DFT results

Q: What does PBE0-D3(BJ) give for gaseous Mn(triaz)2 (triaz: 1,3-diisopropyltriazenido)?
A: The interatomic distance between the central manganese atom and the nitrogen atom of the ligand is 2.100 angstrom, the intrinsic atomic orbital charge on the central Mn is 1.20 e and the QTAIM charge on the central Mn is 1.41 e.

Task: estimate the hybrid DFT (HSE06) result for a $\mathrm{Si_{O}}$ center in corundum (alumina).
Answer: Si–Al nearest-neighbour bond length for charge -1 2.11 angstrom, Si dopant offset from the lattice site at q = -1 0.21 angstrom, Si–Al nearest-neighbour bond length for charge -2 2.10 angstrom and Si dopant offset from the lattice site at q = -2 0.26 angstrom